Computed values

| crystal | symmetry | theory | N(E) within ~0.4 eV of E<sub>F</sub> [states/eV per atom] |
|---|---|---|---|
| alpha-MoB<sub>2</sub> | P6/mmm | HSE12 | 0.367 |
| Sr<sub>2</sub>Zn<sub>2</sub>GeSn | P-6m2 | SOGGA | 0.320 |